First-principles data

TASK gives interstitial H near the interface of Al2O3 on cation-terminated In0.5Ga0.5As(001) (0.1 Å into the amorphous Al2O3 from interface 1, the upper cation-terminated (001) face of In0.5Ga0.5As against Al2O3, bonded to 1 O at charge +1, bonded to 1 O at charge -1) (remark: one site in one model; shallow levels aren't counted) a lowest-energy charge state over the entire In0.5Ga0.5As bandgap of 1 e.